Compound	Case	Method	Remark	Result
B in place of one Co atom 0.1 Å below the Co/Si-terminated CoSi(100) surface	-	r²SCAN+rVV10 on rescaled rev-vdW-DF2 geometries	the same calculation in rev-vdW-DF2 missed its lab check on pure metals; the slab may have a lower magnetic state; the clean slab may be magnetic	E_sub (B from BH3(g) − 3/2 H2(g), Co to FM bulk Co) 0.12 eV
Ni(111) surface with a cyclopentadienyl adlayer	1.32 nm² cell	RPBE//rev-vdW-DF2	not checked against measurements; at best metastable in rev-vdW-DF2	average formation energy per adsorbate with respect to CH4 and H2 gases, 3.8 adsorbates/nm² 7.05 eV
first transition state in the aqueous cleavage of the Si-O bond of Si(OH)3-OAs(OH)2 (a cluster model of arsenic-doped oxide) by HF2⁻	3 further explicit waters, etchant at 1 mol/L, associative path; at this point: Si-F forms and H transfer	ωB97M-V/SMD//B3LYP-D4	-	Si–O(leaving group) Wiberg bond index 0.72; partial charge on the central Si from IAO population analysis 1.89 e; IAO charge on the leaving O -0.97 e; Wiberg bond order (WBO) of the forming silicon–fluorine bond 0.20
O(Hf)2 dangling-bond defect near the a-HfO2/ML-WS2 interface	1.2 Å into the amorphous HfO2 from interface 1, Fermi level at the VBM of monolayer WS2, against H2 molecules	r²SCAN+rVV10	one site in one model; not checked against measurements	defect formation energy with the hydrogen-passivated site as the starting structure, charge 0 2.66 eV; defect formation energy with the hydrogen-passivated site as the starting structure, charge -1 2.44 eV
bare Mo(110)	reaction [C5H14NSi]* + Mo(NtBu)2(NMe2)2 → NMe2* + [C5H14NSi]Mo(NtBu)2(NMe2)* (Mo(NtBu)2(NMe2)2 = bis(tert-butylimido)bis(dimethylamido)molybdenum) at a full inhibitor layer of (dimethylamino)trimethylsilane (bound by SiMe3(NMe2) → SiC5H14N* + ½ H2; 2.0 per nm²), 1.54 nm² cell	optB88-vdW//r²SCAN+rVV10	not checked against measurements	apparent barrier (transition state vs. separated reactants) 0.38 eV; activation energy from the adsorbed state 1.62 eV; ΔE, separated reactants → adsorbed products -0.95 eV
m-zirconia	B_{Zr} center, charge -1, B relaxed off the site, like an interstitial beside a vacancy	r2SCAN	-	on-site force constant of B along the softest direction 16.6 eV/Å²; middle eigenvalue of the on-site force-constant matrix of B 38.7 eV/Å²; on-site spring constant k_max of boron in the direction of greatest stiffness 52.4 eV/Å²
amorphous In-Ga-O with In:Ga = 1:2	H atom (of a hydroxyl; nearest O at 0.970 and 2.53 Å; its O has Ga at 1.97 Å (which has 5 O), Ga at 1.99 Å (6 O)) at interstitial H (charge +1; as a hydroxyl; nearest metals Ga at 2.5 Å, Ga at 2.5 Å, Ga at 2.7 Å, Ga at 3.3 Å and Ga at 3.5 Å)	HSE06 on r²SCAN geometries	such values missed their lab check, which had only other elements; a learned potential made the glass	²H NMR quadrupolar coupling parameter C_Q 0.289 MHz; asymmetry parameter of the nuclear quadrupole interaction 0.02
N-for-O substitution in amorphous In-Zn oxide with 1 In to every 5 Zn	at an O site originally bonded to Zn at 1.93 Å, Zn at 1.99 Å, Zn at 2.04 Å, Zn at 2.07 Å	DD-PBE0	a learned potential made the glass; not checked against measurements, and a related check on crystals missed; one site in one model	ΔE for filling V_O with ½N2 (q = 0 → -1, E_F = E_CBM, negative if favorable) 0.60 eV; ΔE for filling V_O with ½N2 (q = +2 → -1, E_F = E_CBM, negative if favorable) 0.86 eV
the gas-phase dissociation SbClBr2 → SbBr2 + Cl	-	r²SCAN-D4//ωB97X-D3(BJ)	not checked against measurements	D_0 3.31 eV
bare platinum(111)	reaction MoO2Cl2 → MoO2Cl* + Cl* at a full inhibitor layer of bis(dimethylamino)dimethylsilane (bound by SiMe2(NMe2)2 → SiC6H17N2* + ½ H2; 1.2 per nm²), 1.67 nm² cell	r²SCAN+rVV10	not checked against measurements; from a constrained structure, not a true saddle	apparent barrier (transition state vs. separated reactants) -2.29 eV; ΔE_TS, inhibited minus uninhibited surface, each at its best site -0.70 eV
(100) face of bare copper	ordered monolayer of the phosphonic acid C8H19O3P (R-PO(OH)2 → RPO3H* + ½ H2, R = octyl), 3.94 molecules per nm², 1 per cell	optB88-vdW on rev-vdW-DF2 geometries	this kind of calculation missed its lab check; such changes were mostly too negative; noisy by about 0.05 eV	overlayer-induced change in work function ΔW -1.39 eV
amorphous InGaZnO_x (In/Ga/Zn molar ratio 1/2/1)	Zn atom (with a share of the trapped electrons; neighbours O at 1.95, 1.99 and 2.07 Å; nearest metal In at 2.67 Å; 1.75 Å from the defect) at an O vacancy holding one H (charge -1; as H on metal; the missing O was bonded to 3 Ga; nearest metals In at 1.6 Å, Zn at 1.7 Å, In at 2.6 Å, Ga at 2.7 Å and Zn at 3.9 Å)	HSE06 ΔSCF on r²SCAN geometries	not checked against measurements; a learned potential made the glass; metals trap two of the electrons, and in HSE06 such forms are almost never as stable as charge +1; without the cell's charged background, about 0.2 eV higher per unit of positive charge	XPS chemical shift ΔE_b of the Zn 2p level relative to its mean in the defect-free film -0.06 eV
hydrogen interstitial (H_i) in a-In-Ga-Zn-O with In:Ga:Zn = 3:1:1	168-atom sample no. 3	r²SCAN + transition-state theory	a learned potential made the glass; the activation energy is too high, to judge by measurements; corrected for the glass's own relaxation	diffusion activation energy of the defect (charge state +1, 100–400 °C) 1.12 eV; log10 of the diffusion prefactor in cm²/s (charge +1, 100 to 400 °C) -1.6
thiophene adsorbed on bare α-MoO3(010)	coverage 0.77 per nm², intact	RPBE-D3//r²SCAN+rVV10	not checked against measurements; the gap nearly closes, so it's sensitive to the cell and method	adsorption energy (negative if bound) -0.32 eV
second transition state in the aqueous cleavage of the Si-C bond of Si(OH)3-CH2OH (a cluster model of a low-k film, as made or after a plasma) by HF2⁻	3 further explicit waters, etchant at 1 mol/L, associative path; at this point: Si-C breaks and H transfer	B3LYP-D4/C-PCM	-	length of the Si–C bond to the leaving group 2.303 Å; magnitude of the imaginary vibrational frequency 834 cm⁻¹
Al(CH3CH(CH2)CH3)3 adsorbed on Al/Ni-terminated NiAl(110)	-	rev-vdW-DF2	some starts fell apart, so it may be short-lived	shortest Al–Ni bond length between adsorbate and surface 2.64 Å; nearest-neighbor distance from adsorbate Al to surface Al 2.73 Å; shortest C–Al bond length between adsorbate and surface 2.22 Å; longest Al-C bond length in the adsorbate 2.29 Å; max. C-C bond length (adsorbate) 1.55 Å
Co_3 on clean ZrN(100)	lowest form found, unreacted with the surface	RPBE	the same calculation in r2SCAN+rVV10 missed its lab check; its magnetic state differs between methods	energy gain per atom on clustering of isolated adatoms (positive if clustering is favorable) 0.47 eV; detachment energy of one atom to an isolated adatom 0.58 eV; energy per atom relative to the bulk metal 1.41 eV; binding energy per atom relative to free atoms (positive = bound) 2.94 eV
amorphous In-Ga-Zn oxide (In:Ga:Zn = 3:1:2)	O atom (neighbours Ga at 1.80 Å (which has 4 O), Zn at 1.89 Å (3 O), Zn at 2.05 Å (4 O); 2.66 Å from the defect) at an O vacancy holding two H (charge +1; as two H on metals; the missing O was bonded to 2 In, 1 Ga and 1 Zn; nearest metals In at 2.1 Å, In at 2.1 Å, Ga at 2.3 Å, Zn at 2.8 Å and Ga at 3.3 Å)	HSE06 on r²SCAN geometries	a learned potential made the glass; this form is never the stable one in HSE06	spin-up minus spin-down s-electron count in the atomic PAW sphere 0.003 electrons; atomic p spin population (PAW sphere) 0.089 electrons
the aqueous equilibrium [SnCl(OH)3(H2O)2] + Cl⁻ + H⁺ ⇌ [SnCl2(OH)2(H2O)2] + H2O	-	r²SCAN-D4/SMD//B3LYP-D4 with 12 explicit outer waters	not checked against measurements, and ωB97M-V/SMD's mean absolute error on binding constants is 1.8 log units	log K at 25 °C -2.2
silicon	nearest-neighbor Au_{Si}–B_{Si} pair, charge 0, spin 1, about C1 symmetry, nucleus: Si with 3 Si at 2.34 to 2.37 Å and 1 Au at 2.49 Å, 4.07 Å from the atom with the most spin	PBEsol on HSE06 geometries	the ground state is unsure	Voronoi atomic spin population ρ 0.196 electrons
gaseous CdCl⁻	singlet, anion of: cadmium monochloride	ωB97X-D3(BJ)	-	Hirshfeld charge of the cadmium atom -0.32 e; Hirshfeld charge of the chlorine atom -0.68 e
SiMe3Cl adsorbed on hydroxylated monoclinic HfO2(001), with 7.6 bridging OH per nm²	coverage 0.95 per nm², intact	RPA+rSE@PBEsol//r²SCAN+rVV10	not checked against measurements; at best metastable, as a reacted form is lower in r2SCAN+rVV10	adsorption energy (negative if bound) -0.63 eV
gaseous Zn(SMe)	name: (methanethiolato)zinc	PBE0-D3(BJ)//ωB97X-D3(BJ)	not checked against measurements	vertical ionization potential 7.85 eV; adiabatic ionization energy (AIE) 7.79 eV; vertical electron affinity 1.36 eV; EA_ad 1.58 eV; anion VDE 1.82 eV
substitutional F at the O site in a-InGaZnO with In:Ga:Zn = 10:1:1	at an O site originally bonded to Zn at 1.97 Å, In at 2.13 Å, Ga at 2.15 Å, In at 2.21 Å, Fermi level at the conduction band minimum, against ½F2 and ½O2	DD-PBE0	a learned potential made the glass; not checked against measurements; one site in one model	charged-state formation energy (q = +1) -1.36 eV